First-principles data

Compound  Space group  System  Theory  Remark  Result
interstitial H near the SiO2/Si0.5Ge0.5(001) interface, with the Si0.5Ge0.5 strained to Si  -  Si0.5Ge0.5, 4.0 Å from interface 2, bonding to Si: 2 at charge +1, 1 at charge -1  HSE06  one site in one model  total spin moment in charge state 0 1 μB; shortest bond length of the H atom, to Si, charge state 0 1.536 Å; Q(H) from IAO analysis, charge state 0 -0.10 e; largest atomic Hirshfeld spin population, on Ge, charge state 0 0.36 μB
Ge4Se3S  P-1  Rh on Ge's site, an ordered alloy, on the 2i site with 1 S + 2 Se neighbours at a mean 2.53 Å  DD-RSH-CAM  -  most positive thermodynamically stable charge state 1 e
bilayer of BiTeBr (Te-Bi-Br from the bottom) on BiTeBr (Br-Bi-Te from the bottom) in AcB AcB stacking  -  stacking sequence read from the bottom up, capital letters denote anions  HSE06-D3(BJ) on r2SCAN+rVV10 geometries  not checked against measurements; sensitive to the layer spacing, which this method didn't relax  total energy minus that of the AcB CbA stacking -37.06 meV per unit cell
HfSiO4  I41/amd  P on O's site, with the pure elements as reservoirs  HSE06  an unsure finite-size correction; not checked against measurements  defect formation energy of the +7 charge state for EF at the valence band edge -8.87 eV
clean GaN(10-10) slab  -  Cl atom (in Cl3Si; bonded to Si; one of 2 alike) of reacted SiCl4 (split into Cl3Si (on Ga and N) and Cl (on Ga)), surface concentration Γ = 1.01 nm⁻²  PBEsol ΔSCF on r2SCAN+rVV10 geometries  not checked against measurements; other products may be lower  EB(Cl 2p3/2) − EB(Cl 2p3/2, Cl bonded to Si in SiCl4 gas) -1.74 eV
CH3CH2I* → C2H5* + I* on Ru(0001) at a DMBD precoverage of 1.3 nm⁻²  -  1.59 nm² cell, dmbd: 2,3-dimethylbutadiene  optB88-vdW//rev-vdW-DF2  the same calculation in rev-vdW-DF2 missed its lab check on clean surfaces' barriers; any barrier to entering the layer is left out; further bonds break past the saddle  ETS relative to the gas-phase reactant -1.13 eV
β-Si3N4(0001) with 6.0 NH2 and 6.0 NH per nm²  -  band of the N-H stretch of hydrogen-bonded NH2 bonded to Hf and Si (the lower in wavenumber of 2 such; one mode per cell) at the reacting site before the step N-H* + N-Hf(NH2)3* → (N)2Hf(NH2)2* + NH3 (earlier: HfCl4 binds at N-H and loses Cl as HCl, then NH3 replaces the grafted group's Cl with NH2, releasing HCl (three times)), 1.5 nm² cell  GGA-PBEsol  -  mean internuclear distance r of the bonds taking part in the stretch 1.047 Å
hydroxylated anatase TiO2(001), with 4.7 terminal OH per nm²  -  surface Ti atom (bonded to 5 O, and to N of the adsorbate; 1.6 Å below the adsorbate-free surface's top heavy atom) beside intact adsorbed BuNH2, coverage 0.78 per nm²  r2SCAN on r2SCAN+rVV10 geometries  the real surface's full reconstruction is left out; at best metastable, as a reacted form is lower  Q_Bader of Ti (ground state) 2.31 e; Bader charge on Ti in the core-hole state, including the charge of the hole 2.10 e
In-Ga-Zn oxide (amorphous, 1:4:1 metal atomic ratio)  -  Ga atom (bonded to 5 O; to 4 O without the defect; 2.54 Å from the defect) (the lower in coupling of 2 such) at interstitial H (charge -1; as a hydroxyl; nearest metals Ga at 2.4 Å, Zn at 2.4 Å, Ga at 2.5 Å, Ga at 2.5 Å and In at 2.8 Å)  r²SCAN  such values missed their lab check; a learned potential made the glass; metals trap two of the electrons, and in HSE06 such forms are almost never as stable as charge +1  ⁷¹Ga quadrupole coupling C_Q (eQV_zz/h) -14.8 MHz; EFG asymmetry parameter η 0.72
glassy Y2Si2O7  -  reaction Si-O + HF → Si-F + H-O of one molecule with one Si-O bond, for one 1.57 Å Si–O bond chosen for a low-energy transition state, attacked Si bonded to 4 O, leaving O bonded to 1 Si and 2 Y at 125° and 140° to that bond  r2SCAN+rVV10  not checked against measurements; a learned potential made the glass; other bonds change too; the search is unsure in glasses with a metal  ΔE(free molecule + empty glass → pre-reaction complex) -0.28 eV
t-ZrO2 (112) slab in vacuum (P42/nmc, 8 cation layers)  -  3 O replaced with 3 NH per face per 37 Å² surface unit cell, indices based on a 3.6 × 3.6 × 5.2 Å unit cell  PBEsol on r2SCAN+rVV10 geometries  not checked against measurements; the bare film is only metastable  reaction energy relative to the bare film per O replaced by NH, with NH3 consumed and H2O released (negative if favorable) 0.813 eV
HfO2-covered Si(001)  -  O atom (bonded to 1 Si at 1.64 Å and 1 Sb at 2.02 Å with an angle of 144°; bonded to the added Sb; 0.3 Å into the amorphous HfO2 from the interface) at a Si dangling bond (backed by two Si and one O) with Sb in place of the Si (charge 0; 0.1 Å into the Si from the interface) in a stack  HSE06  one small model of the interface  ground-state intrinsic atomic orbital (IAO) charge on the oxygen atom -0.91 e